At the DFT-HSE06 level, a titanium–vacancy defect pair (TiSi–VN) in beta-Si<sub>3</sub>N<sub>4</sub> in P6<sub>3</sub>/m (charge -3, spin 1, on the N site with 3 Si at a mean 1.74 Å, about Cs symmetry, nucleus: N with 3 Si at 1.71 to 1.83 Å, 3.76 Å from the atom with the most spin, mean of 2 alike) (remark: the ground state is unsure) shows a smallest-magnitude principal value of the ¹⁴N hyperfine tensor of 5.07 MHz, a ¹⁴N principal hyperfine coupling constant (middle by magnitude) of 5.09 MHz, a largest-magnitude principal value of the ¹⁴N hyperfine tensor of 6.09 MHz and a core-polarization contribution to the ¹⁴N isotropic hyperfine coupling constant of -0.13 MHz.